Computed values

When the aqueous cleavage of the Si-H bond of Si(GeH3)2(SiH3)-H (a cluster model of SiGe) by HF2⁻ (3 further explicit waters, etchant at 1 mol/L, associative path) is calculated with LC-ωPBE-D3(BJ)/SMD//B3LYP-D4 (remark: this method missed its lab check), the ΔG of the reactant complex vs. separated reactants (25 °C) is 30.9 kJ mol⁻¹, the Gibbs activation energy ΔG‡ of TS1 measured from the separate reactants (2 H transfers with formation of the Si-F bond, 25 °C) is 74.0 kJ mol⁻¹, the Gibbs free energy of the intermediate (adduct) relative to the separated reactants at 25 °C is 73.3 kJ mol⁻¹, the free energy of the Si–H cleavage/H-transfer transition state TS2 at 25 °C relative to the reactants at infinite separation is 94.3 kJ mol⁻¹ and the ΔG of the product complex vs. separated reactants (25 °C) is -22.0 kJ mol⁻¹.

When the aqueous cleavage of the Si-O bond of Si(OSiH3)2(OH)-OSiH3 (a cluster model of SiO2) by water (helped by NH4⁺) (3 further explicit waters, etchant at 1 mol/L, associative path) is calculated with PBE0-D3(BJ)/SMD//B3LYP-D4 (remark: this method missed its lab check), the ΔG of the reactant complex vs. separated reactants (25 °C) is 21.0 kJ mol⁻¹, the free energy of intermediate 1 (adduct) at 25 °C with respect to the separated reactants is 84.9 kJ mol⁻¹, the relative free energy at 25 °C of the adduct formed as the second intermediate, with the sum of the isolated reactants set to zero is 80.4 kJ mol⁻¹ and the ΔG of the product complex vs. separated reactants (25 °C) is 27.8 kJ mol⁻¹.

We ran PBE0-D3(BJ)/SMD//B3LYP-D4 on Si–N bond rupture upon H₃PO₄ attack on the silicon nitride model compound Si(NH₂)₂F-NHSiH₃ in aqueous media (4 extra explicit H2O, [etchant] = 1 M, associative pathway) (remark: this method missed its lab check) and found that its ΔG of the reactant complex vs. separated reactants (25 °C) is -1.3 kJ mol⁻¹, its Gibbs free energy of the first transition state (Si-O bond formation) relative to the separated reactants at 25 °C is 5.1 kJ mol⁻¹, its free energy of intermediate 1 (adduct) at 25 °C with respect to the separated reactants is -37.3 kJ mol⁻¹, its TS2 free energy vs. free reactants (2 H transfers, 25 °C) is -19.2 kJ mol⁻¹, its relative free energy at 25 °C of the adduct formed as the second intermediate, with the sum of the isolated reactants set to zero is -62.1 kJ mol⁻¹ and its Gibbs free energy of TS3 (Si-O bond formation) relative to the separated reactants at 25 °C is -35.1 kJ mol⁻¹.

When the aqueous cleavage of the Sn-O bond of Sn(CH3)(OH)2-OSn(OH)2CH3 (a cluster model of a tin-oxo resist) by HF with H3O⁺ (reactants plus 3 explicit H2O, preformed etchant complex conc. 1 M, incoming group attaches to the metal first) is calculated with ωB97M-V/C-PCM//B3LYP-D4 (remark: this method missed its lab check; includes the metal's uptake of water; the metal may hold too few waters; forms with a further bridge, which can be much lower, were left out), the ΔG of the reactant complex vs. separated reactants (25 °C) is -65.9 kJ mol⁻¹, the Gibbs free energy of the first transition state (Sn-F bond formation) relative to the separated reactants at 25 °C is -13.6 kJ mol⁻¹, the free energy at 25 °C of the intermediate with the bond unbroken and a new non-aqua ligand on the metal centre, relative to the isolated reactants is -88.1 kJ mol⁻¹, the Gibbs free energy of TS2 (Sn–O bond cleavage) relative to the separated reactants at 25 °C is -46.8 kJ mol⁻¹ and the ΔG of the product complex vs. separated reactants (25 °C) is -55.5 kJ mol⁻¹.

When H₂PO₄⁻-mediated Si–N bond breaking in the Si(NHSiH₃)₂(OH)-NHSiH₃ cluster model of silicon nitride in water (3 extra explicit H2O, [etchant] = 1 M, associative pathway) is calculated with PBE0-D3(BJ)/SMD//B3LYP-D4 (remark: this method missed its lab check), the ΔG of the reactant complex vs. separated reactants (25 °C) is 7.0 kJ mol⁻¹, the Gibbs free energy of the first transition state (Si-O bond formation and H transfer) relative to the separated reactants at 25 °C is 52.1 kJ mol⁻¹, the free energy of intermediate 1 (adduct) at 25 °C with respect to the separated reactants is 35.2 kJ mol⁻¹, the relative free energy at 25 °C of the adduct formed as the second intermediate, with the sum of the isolated reactants set to zero is 20.2 kJ mol⁻¹, the Gibbs free energy of TS2 (Si–N bond cleavage) relative to the separated reactants at 25 °C is 29.3 kJ mol⁻¹ and the ΔG of the product complex vs. separated reactants (25 °C) is -32.5 kJ mol⁻¹.

When aqueous-phase silicon–oxygen bond scission by HF in silicon oxynitride modeled as the Si(NHSiH₃)₂(OH)-OSiH₃ cluster (3 extra explicit H2O, [etchant] = 1 M, associative pathway) is calculated with ωB97M-V/C-PCM//B3LYP-D4 (remark: this method missed its lab check), the ΔG of the reactant complex vs. separated reactants (25 °C) is 42.2 kJ mol⁻¹, the Gibbs activation energy ΔG‡ of TS1 measured from the separate reactants (2 H transfers with formation of the Si-F bond, 25 °C) is 61.4 kJ mol⁻¹, the free energy of intermediate 1 (adduct) at 25 °C with respect to the separated reactants is 53.8 kJ mol⁻¹, the relative free energy at 25 °C of the adduct formed as the second intermediate, with the sum of the isolated reactants set to zero is 44.1 kJ mol⁻¹, the free energy of the third transition state (Si-O bond breaking) with respect to the isolated reactants at 25 °C is 44.0 kJ mol⁻¹ and the ΔG of the product complex vs. separated reactants (25 °C) is 15.1 kJ mol⁻¹.

When splitting of Si(OSiH₃)(CH₃)₂–OSiH₃ (a cluster mimicking low-k organosilica) at the Si–O bond by HF under aqueous conditions (3 extra explicit H2O, [etchant] = 1 M, associative pathway) is calculated with ωB97M-V/SMD//B3LYP-D4 (remark: this method missed its lab check), the ΔG of the reactant complex vs. separated reactants (25 °C) is 30.1 kJ mol⁻¹, the Gibbs activation energy ΔG‡ of TS1 measured from the separate reactants (2 H transfers with formation of the Si-F bond, 25 °C) is 87.8 kJ mol⁻¹, the Gibbs free energy of the intermediate (adduct) relative to the separated reactants at 25 °C is 80.5 kJ mol⁻¹, the ΔG(TS2, Si–O cleavage + 2 H transfers) vs. separated reactants at 25 °C is 89.6 kJ mol⁻¹ and the ΔG of the product complex vs. separated reactants (25 °C) is 22.1 kJ mol⁻¹.

We ran ωB97M-V/SMD//B3LYP-D4 on H₂F₃⁻-mediated Si–O bond scission in the SiO₂ model cluster Si(OH)₂F-OSi(OH)₃ in water (3 extra explicit H2O, [etchant] = 1 M, associative pathway) (remark: this method missed its lab check) and found that its ΔG of the reactant complex vs. separated reactants (25 °C) is 5.8 kJ mol⁻¹, its Gibbs activation energy ΔG‡ of TS1 measured from the separate reactants (2 H transfers with formation of the Si-F bond, 25 °C) is 18.6 kJ mol⁻¹, its free energy of intermediate 1 (adduct) at 25 °C with respect to the separated reactants is -1.4 kJ mol⁻¹, its ΔG of TS2 vs. separated reactants (H transfer, 25 °C) is 18.2 kJ mol⁻¹, its relative free energy at 25 °C of the adduct formed as the second intermediate, with the sum of the isolated reactants set to zero is 16.6 kJ mol⁻¹ and its free energy of the third transition state (Si-O bond breaking) with respect to the isolated reactants at 25 °C is 20.2 kJ mol⁻¹.

When the aqueous cleavage of the In-O bond of In(OH)2(H2O)-OZn(OH)(H2O)2 (a cluster model of an oxide of In, Ga, Zn or Sn, such as IGZO or ITO) by F⁻ (with 3 extra explicit water molecules and 1 M etchant, route where the new group first attaches to the metal) is calculated with PBE0-D3(BJ)/SMD//B3LYP-D4 (remark: this method missed its lab check; includes the metal's uptake of water; the metal may hold too few waters; forms with a further bridge, which can be much lower, were left out), the ΔG of the reactant complex vs. separated reactants (25 °C) is 0.6 kJ mol⁻¹, the Gibbs free energy of the first transition state (In-F bond formation) relative to the separated reactants at 25 °C is 21.5 kJ mol⁻¹, the free energy at 25 °C of the intermediate with the bond unbroken and a new non-aqua ligand on the metal centre, relative to the isolated reactants is -0.5 kJ mol⁻¹, the Gibbs free energy of TS2 (In–O bond cleavage) relative to the separated reactants at 25 °C is 29.8 kJ mol⁻¹ and the ΔG of the product complex vs. separated reactants (25 °C) is 5.8 kJ mol⁻¹.

When the aqueous oxidation of the Si-Si bond of SiH2(OH)-SiH2SiH3 (a cluster model of silicon) by H2O2 (3 further explicit waters, etchant at 1 mol/L, multistep oxidation) is calculated with PBE0-D3(BJ)/SMD//B3LYP-D4 (remark: this method missed its lab check), the ΔG of the reactant complex vs. separated reactants (25 °C) is 19.5 kJ mol⁻¹, the Gibbs free energy of the first transition state (Si-O bond formation and H transfer) relative to the separated reactants at 25 °C is 71.2 kJ mol⁻¹, the Gibbs free energy of the intermediate (adduct) relative to the separated reactants at 25 °C is 69.4 kJ mol⁻¹, the ΔG(25 °C) for separated reactants → TS2 (Si–Si and O–O cleavage with Si–O formation and H transfer) is 91.5 kJ mol⁻¹ and the ΔG of the product complex vs. separated reactants (25 °C) is -481.4 kJ mol⁻¹.

When the HF-promoted cleavage of the Si–F bond by H2O in aqueous Si(OSiH₃)₂(OH)–F (a model cluster for fluorinated SiO₂) (3 extra explicit H2O, [etchant] = 1 M, associative pathway) is calculated with r2SCAN-D4/SMD//B3LYP-D4 (remark: this method missed its lab check), the ΔG of the reactant complex vs. separated reactants (25 °C) is 21.3 kJ mol⁻¹, the Gibbs free energy of the first transition state (Si-O bond formation) relative to the separated reactants at 25 °C is 50.8 kJ mol⁻¹, the free energy of intermediate 1 (adduct) at 25 °C with respect to the separated reactants is 33.9 kJ mol⁻¹, the relative free energy at 25 °C of the adduct formed as the second intermediate, with the sum of the isolated reactants set to zero is 49.8 kJ mol⁻¹, the Gibbs energy ΔG at 25 °C of transition state 3 (silicon–fluorine bond cleavage accompanied by hydrogen transfer) referenced to infinitely separated reactants is 67.8 kJ mol⁻¹ and the ΔG of the product complex vs. separated reactants (25 °C) is 27.3 kJ mol⁻¹.

We ran r2SCAN-D4/SMD//B3LYP-D4 on the nucleophilic cleavage by F⁻ of the Si–N bond in the Si(OH)₃-NH₂ cluster model of Si3N4 in aqueous media (no further explicit waters, etchant at 1 mol/L, associative path) (remark: this method missed its lab check; with so few waters the separated reactants lie too high, so the etchant seems too reactive) and found that its ΔG of the reactant complex vs. separated reactants (25 °C) is -41.8 kJ mol⁻¹, its Gibbs free energy of the first transition state (Si-F bond formation) relative to the separated reactants at 25 °C is 12.6 kJ mol⁻¹, its Gibbs free energy of the intermediate (adduct) relative to the separated reactants at 25 °C is -30.6 kJ mol⁻¹ and its ΔG of the product complex vs. separated reactants (25 °C) is -83.4 kJ mol⁻¹.

When the aqueous cleavage of the Ge-O bond of GeH3-OH by HF2⁻ (3 further explicit waters, etchant at 1 mol/L, associative path) is calculated with DLPNO-CCSD(T)/CBS//B3LYP-D4 plus ωB97M-V/SMD solvation (remark: this method missed its lab check), the ΔG of the reactant complex vs. separated reactants (25 °C) is 19.8 kJ mol⁻¹, the Gibbs free energy of the intermediate (adduct) relative to the separated reactants at 25 °C is 29.0 kJ mol⁻¹ and the ΔG of the product complex vs. separated reactants (25 °C) is 18.0 kJ mol⁻¹.

When HF attack on Si(OH)₃-OB(OH)₃⁻, a cluster representing borosilicate glass, with Si–O bond breaking in aqueous medium (3 extra explicit H2O, [etchant] = 1 M, associative pathway) is calculated with ωB97M-V/C-PCM//B3LYP-D4 (remark: this method missed its lab check), the ΔG of the reactant complex vs. separated reactants (25 °C) is -12.2 kJ mol⁻¹, the Gibbs free energy of the first transition state (Si-F bond formation and H transfer) relative to the separated reactants at 25 °C is 61.8 kJ mol⁻¹, the Gibbs free energy of the intermediate (adduct) relative to the separated reactants at 25 °C is -2.5 kJ mol⁻¹, the Gibbs free energy of TS2 (Si–O bond cleavage) relative to the separated reactants at 25 °C is 4.4 kJ mol⁻¹ and the ΔG of the product complex vs. separated reactants (25 °C) is -24.3 kJ mol⁻¹.

When the aqueous cleavage of the Si-O bond of Si(OSiH3)2(SiH3)-OSiH3 (a cluster model of silicon's native oxide) by water (helped by H3PO4) (adduct-free direct pathway, 1 M etchant, 3 added explicit waters) is calculated with ωB97M-V/SMD//B3LYP-D4 (remark: this method missed its lab check), the ΔG of the reactant complex vs. separated reactants (25 °C) is 34.8 kJ mol⁻¹, the ΔG‡ relative to separated reactants (Si-O forming, Si-O breaking, 3 H transfers, 25 °C) is 96.8 kJ mol⁻¹ and the ΔG of the product complex vs. separated reactants (25 °C) is 36.4 kJ mol⁻¹.

When the Si-H cleavage reaction between the OH⁻ anion and the native oxide layer on Si in aqueous media (cluster model: Si(OSiH₃)(SiH₃)₂-H) (3 extra explicit H2O, [etchant] = 1 M, associative pathway) is calculated with PBE0-D3(BJ)/SMD//B3LYP-D4 (remark: this method missed its lab check), the ΔG of the reactant complex vs. separated reactants (25 °C) is 36.8 kJ mol⁻¹, the Gibbs free energy of the intermediate (adduct) relative to the separated reactants at 25 °C is 15.9 kJ mol⁻¹, the TS2 free energy referenced to the infinitely separated reactants (Si–H bond rupture and 2-fold H transfer, 25 °C) is 34.9 kJ mol⁻¹ and the ΔG of the product complex vs. separated reactants (25 °C) is -81.4 kJ mol⁻¹.

We ran ωB97M-V/C-PCM//B3LYP-D4 on H₃PO₄-promoted aqueous hydrolysis of the Si–H bond in a Si(SiH₃)₃-H cluster representing silicon (adduct-free direct pathway, 1 M etchant, 3 added explicit waters) (remark: this method missed its lab check) and found that its ΔG of the reactant complex vs. separated reactants (25 °C) is 35.0 kJ mol⁻¹, its G(TS) − ΣG(isolated reactants) at 25 °C for Si–O formation and Si–H scission with transfer of 4 H is 157.5 kJ mol⁻¹ and its ΔG of the product complex vs. separated reactants (25 °C) is -10.0 kJ mol⁻¹.

We ran ωB97M-V/SMD//B3LYP-D4 on the aqueous cleavage of the Si-O bond of SiF3-OSiF3 (a cluster model of SiO2) by HF with H3O⁺ (3 further explicit waters, etchant at 1 mol/L, its parts already together, associative path) (remark: this method missed its lab check) and found that its ΔG of the reactant complex vs. separated reactants (25 °C) is 31.9 kJ mol⁻¹, its free energy of intermediate 1 (adduct) at 25 °C with respect to the separated reactants is 13.5 kJ mol⁻¹, its ΔG(separated reactants → transition state 2) for forming the Si–O bond at 25 °C is 25.1 kJ mol⁻¹, its relative free energy at 25 °C of the adduct formed as the second intermediate, with the sum of the isolated reactants set to zero is 14.8 kJ mol⁻¹, its Gibbs free energy of TS3 (H transfer) relative to the separated reactants at 25 °C is 30.0 kJ mol⁻¹ and its Gibbs free energy of the third intermediate (adduct) relative to the separated reactants at 25 °C is 21.5 kJ mol⁻¹.

We ran r2SCAN-D4/SMD//B3LYP-D4 on the aqueous cleavage of the Si-Si bond of SiH2-SiH2 in the ring SiH2(SiH2)3 (a cluster model of amorphous silicon) by HF (3 extra explicit H2O, [etchant] = 1 M, associative pathway) (remark: this method missed its lab check) and found that its ΔG of the reactant complex vs. separated reactants (25 °C) is 31.5 kJ mol⁻¹, its Gibbs activation energy ΔG‡ of TS1 measured from the separate reactants (2 H transfers with formation of the Si-F bond, 25 °C) is 66.6 kJ mol⁻¹, its free energy of intermediate 1 (adduct) at 25 °C with respect to the separated reactants is 63.3 kJ mol⁻¹, its ΔG_TS2 (Si-Si breaking, T = 25 °C, relative to the free reactants) is 68.1 kJ mol⁻¹, its ΔG(separated reactants → Int2) at 25 °C, with the bond cleaved and a new substituent on the central atom is 53.7 kJ mol⁻¹ and its G(TS3, 2 H transfers) − ΣG(isolated reactants) at 25 °C is 55.0 kJ mol⁻¹.

We ran PBE0-D3(BJ)/SMD//B3LYP-D4 on the reaction in water in which HO₂⁻ oxidizes the Si-H bond of Si(GeH₃)₂(SiH₃)-H (a molecular model of SiGe) (with 3 extra water molecules treated explicitly, 1 mol L⁻¹ etchant, oxidation via a multistep mechanism) (remark: this method missed its lab check) and found that its ΔG of the reactant complex vs. separated reactants (25 °C) is 33.1 kJ mol⁻¹, its Gibbs free energy of the first transition state (Si-O bond formation) relative to the separated reactants at 25 °C is 41.1 kJ mol⁻¹, its Gibbs free energy of the intermediate (adduct) relative to the separated reactants at 25 °C is 20.2 kJ mol⁻¹, its G_rel of TS2 (H–O formation, Si–H and O–O scission, 25 °C, zero at isolated reactants) is 80.4 kJ mol⁻¹ and its ΔG of the product complex vs. separated reactants (25 °C) is -404.5 kJ mol⁻¹.

When the oxidation of the Ge–Ge bond in the Ge model cluster GeH₂(GeH₃)-GeH₃ by aqueous H₂O₂ (one-step oxidation pathway at c_etchant = 1 M, model with 3 additional explicit H₂O) is calculated with ωB97M-V/SMD//B3LYP-D4 (remark: this method missed its lab check), the ΔG of the reactant complex vs. separated reactants (25 °C) is 27.9 kJ mol⁻¹ and the ΔG of the product complex vs. separated reactants (25 °C) is -324.9 kJ mol⁻¹.

We ran ωB97M-V/SMD//B3LYP-D4 on the aqueous cleavage of the Si-Si bond of SiH2(OH)-Si(SiH3)(GeH3)2 (a cluster model of SiGe) by OH⁻ (3 further explicit waters, etchant at 1 mol/L, direct path with no adduct) (remark: this method missed its lab check) and found that its ΔG of the reactant complex vs. separated reactants (25 °C) is -12.2 kJ mol⁻¹, its Gibbs energy of activation Δ‡G at 25 °C for step 1 (silicon–oxygen bond formation, silicon–silicon bond cleavage and hydrogen transfer) referenced to the separated reactants is 58.8 kJ mol⁻¹, its relative Gibbs energy ΔG of the intermediate (bond cleaved, incoming group bound to the central atom, 25 °C, separated reactants as zero) is -40.7 kJ mol⁻¹, its ΔG of TS2 vs. separated reactants (H transfer, 25 °C) is -17.8 kJ mol⁻¹ and its ΔG of the product complex vs. separated reactants (25 °C) is -95.0 kJ mol⁻¹.

When OH⁻-mediated Si–O bond scission in the SiO₂ model cluster Si(OH)F₂-OSiH₃ in water (3 extra explicit H2O, [etchant] = 1 M, associative pathway) is calculated with PBE0-D3(BJ)/SMD//B3LYP-D4 (remark: this method missed its lab check), the ΔG of the reactant complex vs. separated reactants (25 °C) is -35.8 kJ mol⁻¹, the Gibbs activation energy ΔG‡ of TS1 measured from the separate reactants (2 H transfers with formation of the Si-O bond, 25 °C) is 19.4 kJ mol⁻¹, the Gibbs free energy of the intermediate (adduct) relative to the separated reactants at 25 °C is -48.9 kJ mol⁻¹, the Gibbs free energy of TS2 (Si–O bond cleavage) relative to the separated reactants at 25 °C is 5.4 kJ mol⁻¹ and the ΔG of the product complex vs. separated reactants (25 °C) is -42.2 kJ mol⁻¹.

When SiH-Si bond cleavage on model Si(111) (corner of a Si10 cage, H caps, etchant: HF₂⁻, solvent: water) (3 extra explicit H2O, [etchant] = 1 M, associative pathway) is calculated with ωB97M-V/C-PCM//B3LYP-D4 (remark: this method missed its lab check), the ΔG of the reactant complex vs. separated reactants (25 °C) is 38.8 kJ mol⁻¹, the Gibbs activation energy ΔG‡ of TS1 measured from the separate reactants (2 H transfers with formation of the Si-F bond, 25 °C) is 75.0 kJ mol⁻¹, the Gibbs free energy of the intermediate (adduct) relative to the separated reactants at 25 °C is 64.0 kJ mol⁻¹, the G(TS2) − G(separated reactants) for Si–Si cleavage with H transfer at 25 °C is 118.5 kJ mol⁻¹ and the ΔG of the product complex vs. separated reactants (25 °C) is -35.2 kJ mol⁻¹.